low-density amorphous InGaZnO$_4$ (4.75 g/cm³), O atom (bonded to 2 Ga and 1 Zn; 2.78 Å from the defect) at interstitial H (charge -1; as H on metal; nearest metals Ga at 1.6 Å, Zn at 2.1 Å, Ga at 3.2 Å, Zn at 3.4 Å and In at 3.7 Å) / HSE06 on r2SCAN geometries (remark: such values missed their lab check; a learned potential made the glass; usually not the lowest form at this charge) / ¹⁷O QCC (C_Q): 4.80 MHz